{"compound": "Zn6S5Se", "space_group": "P3m1, No. 156", "system": "-1% isotropic strain within the (0001) plane", "method": "GGA-PBEsol", "average volume per atom [A^3/atom]": 19}